BiSbBr6 (space group No. 146) by PET-OMAD-S+D3(BJ) (machine-learned potential) → wavenumber of the lowest-lying optical phonon at the Brillouin zone centre (negative if imaginary) 41.37 cm⁻¹
Cd4S2SeTe (space group No. 8) by PET-OMat-S+D3(BJ) (machine-learned potential) → wavenumber of the lowest-lying optical phonon at the Brillouin zone centre (negative if imaginary) 25.03 cm⁻¹
PbSnSSe (space group No. 160) by PET-OMat-S (machine-learned potential) → wavenumber of the lowest-lying optical phonon at the Brillouin zone centre (negative if imaginary) 21.51 cm⁻¹
HfTiSi4 (space group Amm2) by PET-OMAD-S (machine-learned potential) → wavenumber of the lowest-lying optical phonon at the Brillouin zone centre (negative if imaginary) 152.8 cm⁻¹
HfTa2Nb2C5 (space group No. 44) by DFT-PBEsol → wavenumber of the lowest-lying optical phonon at the Brillouin zone centre (negative if imaginary) 114.5 cm⁻¹
Li3PSe4 (space group No. 121) by PET-OMAD-S+D3(BJ) (machine-learned potential) → wavenumber of the lowest-lying optical phonon at the Brillouin zone centre (negative if imaginary) 37.65 cm⁻¹
NiCuAl (space group No. 107) by DFT-PBE → wavenumber of the lowest-lying optical phonon at the Brillouin zone centre (negative if imaginary) 193.1 cm⁻¹
ZnZrO3 (space group R3c) by SevenNet-l3i5+D3(BJ) (machine-learned potential) → wavenumber of the lowest-lying optical phonon at the Brillouin zone centre (negative if imaginary) 80.77 cm⁻¹
SnSiC2 (space group No. 160) by PET-OMat-S (machine-learned potential) → wavenumber of the lowest-lying optical phonon at the Brillouin zone centre (negative if imaginary) 174.8 cm⁻¹
In2TeSe (space group No. 160) by PET-OMAD-S+D3(BJ) (machine-learned potential) → wavenumber of the lowest-lying optical phonon at the Brillouin zone centre (negative if imaginary) 22.46 cm⁻¹
HfTi2N2O (space group No. 107) by SevenNet-0 (machine-learned potential) → wavenumber of the lowest-lying optical phonon at the Brillouin zone centre (negative if imaginary) 57.88 cm⁻¹
NbVO5 (space group Pmn21) by DFT-PBE → wavenumber of the lowest-lying optical phonon at the Brillouin zone centre (negative if imaginary) 40.75 cm⁻¹
CoNi4Al5 (space group No. 123) by MEAM (force field) → wavenumber of the lowest-lying optical phonon at the Brillouin zone centre (negative if imaginary) 96.42 cm⁻¹
MgZn4O5 (space group I-4) by rigid-ion Morse (force field) → wavenumber of the lowest-lying optical phonon at the Brillouin zone centre (negative if imaginary) 163.5 cm⁻¹
Ru4CoNiAl6 (space group No. 65) by SevenNet-0 (machine-learned potential) → wavenumber of the lowest-lying optical phonon at the Brillouin zone centre (negative if imaginary) 75.46 cm⁻¹
La2ScAlO6 (space group R-3) by SevenNet-l3i5 (machine-learned potential) → wavenumber of the lowest-lying optical phonon at the Brillouin zone centre (negative if imaginary) 46.38 cm⁻¹
Ga3SbS4 (space group No. 139) by MACE-MPA-0 (machine-learned potential) → wavenumber of the lowest-lying optical phonon at the Brillouin zone centre (negative if imaginary) -77.42 cm⁻¹
TaNbC2 (space group No. 187) by SevenNet-0 (machine-learned potential) → wavenumber of the lowest-lying optical phonon at the Brillouin zone centre (negative if imaginary) 98.19 cm⁻¹
HfSnS2Se2 (space group No. 6) by PET-OMAD-S+D3(BJ) (machine-learned potential) → wavenumber of the lowest-lying optical phonon at the Brillouin zone centre (negative if imaginary) 53.08 cm⁻¹
Pt3Se2Te4 (space group No. 8) by SevenNet-l3i5 (machine-learned potential) → wavenumber of the lowest-lying optical phonon at the Brillouin zone centre (negative if imaginary) 28.55 cm⁻¹
CuZnAl4 (space group No. 97) by DFT-PBEsol → wavenumber of the lowest-lying optical phonon at the Brillouin zone centre (negative if imaginary) 124.2 cm⁻¹
GeSb2STe3 (space group No. 160) by DFT (LDA) → wavenumber of the lowest-lying optical phonon at the Brillouin zone centre (negative if imaginary) 39.51 cm⁻¹
ScNbSi4 (space group No. 38) by SevenNet-l3i5 (machine-learned potential) → wavenumber of the lowest-lying optical phonon at the Brillouin zone centre (negative if imaginary) 135.8 cm⁻¹
PtNiZn2 (space group No. 47) by PET-OMat-S (machine-learned potential) → wavenumber of the lowest-lying optical phonon at the Brillouin zone centre (negative if imaginary) 111.0 cm⁻¹